With r2SCAN, we obtain for Cl6IrMn (C2) (remark: the magnetic order is undecided) a net magnetic moment of 0.50 μB/atom.
Calculations on In3Mg5 (Fmmm) with optB86b-vdW yield a formation energy of -0.09 eV/atom.
With PBEsol, we obtain for a (021) slab of Hf3N4Y (Cmmm) a work function of 2.05 eV.
Calculations on Mg5Ta3N8 (R-3m) with r2SCAN yield a least plasma energy over polarisations of 2.70 eV, a ratio of the second-greatest to the greatest of the three principal plasma energies of 1, a share of sunlight that a flat surface absorbs of 69 %, a transmittance of daylight through a film 10 nm thick of 78 %, a plasmonic quality −ε1/ε2 at 633 nm of 0.00 and a reflectance at 633 nm of 17 %.
With Boltzmann equation in r2SCAN, we obtain for TlPr3O6 (Cmc21) a share of the lattice thermal conductivity that is tunnelling between modes at 300 K by the Boltzmann equation in r2SCAN of 10.01 %, a mean width of the phonons, as a share of their frequency, in r2SCAN at 300 K of 2.4 % and a mean lattice thermal conductivity at 300 K by the Boltzmann equation in r2SCAN of 3.47 W/(m K).
With HSE06, we obtain for Ag2HgS2Se2Si (C2) a calculated least direct gap of 1.43 eV.
Calculations on the (301) surface of Cu8In (I4/mmm) with r2SCAN yield a surface energy of 1.31 J/m2.
Calculations on Nb7Rh (R-3m) with anisotropic Eliashberg theory in r2SCAN yield a superconducting temperature by anisotropic Eliashberg theory in r2SCAN, with any correction for spin-orbit coupling of 1.1 K.
With r2SCAN+rVV10, we obtain for ClHg2P3 (C2/c) a largest acousto-optic figure of merit for longitudinal sound of 116.61 10⁻¹⁵ s³/kg, a largest Brillouin figure n⁷p²/ρv of 794 10⁻⁹ m² s/kg, a change of the mean refractive index with pressure of 11.02 10⁻³ per GPa and a largest stress-optic coefficient of 49.03 per TPa.
With r2SCAN, we obtain for a (011) slab of Cu4Sc3Si4 (Immm) a work function of 4.13 eV.
With r2SCAN+DMFT at 600 K with a fixed double counting, paramagnetic, with an assumed rate for phonons, we obtain for Co3Ni13 (Amm2) a resistivity at 600 K by DMFT of 43.5 μΩ cm.
Calculations on O3PtZn (R3c) with r2SCAN+rVV10 yield a formation energy of -1.03 eV/atom.